Calculated properties

1. cubic boron arsenide in #216, uniaxial tension along [111] superimposed on a constant hydrostatic pressure of 8 GPa, other stress components relaxed, stress and strain relative to the hydrostatic state: r2SCAN (remark: on a k-mesh that may miss the band edges) computed band gap at 12.5% tensile strain 0.76 eV, computed band gap at 15% tensile strain 0.34 eV, computed band gap at 17.5% tensile strain 0.00 eV, computed band gap at 18.8% tensile strain 0.00 eV, computed band gap at 20% tensile strain 0.13 eV
2. SiC in P63mc, 6H polytype, in shear on (10-10) along [-12-10], other stresses relaxed: HSE06 on r2SCAN geometries (remark: on a coarse k-mesh that may miss the band edges) bandgap at the r2SCAN peak stress 0.00 eV
3. orthorhombic disilicon dinitride oxide in #36, sinoite-type structure with c < b < a, uniaxial tensile loading along [010], all other stress components relaxed to zero: HSE06 on r2SCAN geometries (remark: on a coarse k-mesh that may miss the band edges) bandgap at the r2SCAN peak stress 2.45 eV